Computed values

At the r2SCAN level, Pd at the Σ7 (321)[-111] symmetric tilt grain boundary in fcc Cu (substituting for Cu 0.5 Å from the boundary plane, one solute atom per 0.96 nm²) (remark: this method missed its lab check) shows a ΔE_seg (bulk Cu substitutional reference, negative = exothermic segregation) of -0.15 eV.